Calculated properties

Calculations on YRhNi2 [C2/m] with GGA-PBEsol yield a net magnetic moment μ of 0.17 μ_B/atom.

Calculations on hexagonal Hf2TiMnAl3 [P6mm, #183] with r2SCAN+rVV10 (remark: doubtful) yield a net magnetic moment μ of 0.31 μ_B/atom.

Calculations on FePtRhGe [F-43m] with LDA yield a net magnetic moment μ of 0.74 μ_B/atom.

With TASK, we obtain for Cs2SrMnI4Br2 [I4/mmm] a net magnetic moment μ of 0.50 μ_B/atom.

With r²SCAN, we obtain for tetragonal CrAu4 [I4/m, #87] (remark: not the ground state) a net magnetic moment μ of 0.81 μ_B/atom.

With GGA-PBEsol, we obtain for Rh3NiGa2 [P-3m1] (+2.25% shear strain between [0001] and [11-20]) (remark: doubtful: two programs disagree under PBEsol) a net magnetic moment μ of 0.15 μ_B/atom.

With GGA-PBEsol, we obtain for monoclinic CoNi5 [P2/m, #10] a net magnetic moment μ of 0.83 μ_B/atom.

With AM05, we obtain for monoclinic Mn6SSe2Te3 [Pm, #6] (remark: not the ground state) a net magnetic moment μ of 2.48 μ_B/atom.